DFT results

According to r²SCAN, Gd₃Os (Pnma, orthorhombic) has an enthalpy of formation of -0.17 eV/atom.
According to r²SCAN, Ba₃MgO₄ (Amm2, orthorhombic) has an enthalpy of formation of -2.59 eV/atom.
At the r²SCAN level, RbIO₄ (I4₁/a, tetragonal) shows an enthalpy of formation of -0.75 eV/atom.
According to r²SCAN, CsBeScSe3 (Cmcm) has an enthalpy of formation of -1.58 eV/atom.
At the r²SCAN level, TiSnO₄ (P4̄2₁m, tetragonal) shows an enthalpy of formation of -2.55 eV/atom.
At the GGA-PBEsol level, Th3B2C3 (P2/m) shows an enthalpy of formation of -0.42 eV/atom.
According to r²SCAN+rVV10, Cs₂Na₄Co₂O₅ (P4₂/mnm, tetragonal) has an enthalpy of formation of -1.41 eV/atom.
According to r²SCAN, MgPt₂Si₂ (P2₁/m, monoclinic) has an enthalpy of formation of -0.65 eV/atom.
According to r²SCAN, C15 ZrIr₂ has an enthalpy of formation of -0.74 eV/atom.
According to r²SCAN, LiMgSb (P6₃mc, hexagonal) has an enthalpy of formation of -0.62 eV/atom.
According to r²SCAN+rVV10, Cu2CdSiTe2S2 (C2) has an enthalpy of formation of -0.39 eV/atom.
According to r²SCAN+rVV10, LiHoPd₆O₈ (Pm3̄, cubic) has an enthalpy of formation of -1.30 eV/atom.
When Cr3Si (Pm-3n) is measured, the formation enthalpy is -138.1 kJ/mol. At the GGA-PBEsol level, Cr3Si (Pm-3n) shows an enthalpy of formation of -0.40 eV/atom.
As measured, K3Sb (phase not stated) has a formation enthalpy of -188.4 kJ/mol. According to r²SCAN, cubic K₃Sb has an enthalpy of formation of -0.54 eV/atom.
According to r²SCAN, LiIr₂O₆ (P321, trigonal) has an enthalpy of formation of -1.00 eV/atom.
According to r²SCAN+rVV10, PbGa₂GeS₆ (Fdd2, orthorhombic) has an enthalpy of formation of -0.66 eV/atom.
At the r²SCAN level, MgGa₂SiN₄ (Pmn2₁, orthorhombic) shows an enthalpy of formation of -1.00 eV/atom.
According to r²SCAN, Pd₃Cu₅ (Im3̄m, cubic) has an enthalpy of formation of -0.10 eV/atom.
At the r²SCAN+rVV10 level, SiI₂Br (C2/m, monoclinic) shows an enthalpy of formation of -0.53 eV/atom.
At the HSE06 level, RbTmW₂O₈ (P3̄m1, trigonal) shows an enthalpy of formation of -2.59 eV/atom.
At the r²SCAN level, Ti6C3O2 (C2/m) shows an enthalpy of formation of -1.68 eV/atom.
At the r²SCAN level, K6MgCl8 (Fm-3m) shows an enthalpy of formation of -2.22 eV/atom.
At the r²SCANh level, MnGe₂Se₄ (Pnma, orthorhombic) shows an enthalpy of formation of -0.48 eV/atom.
According to r²SCAN, BaSe₂O₅ (P2₁/c, monoclinic) has an enthalpy of formation of -1.59 eV/atom.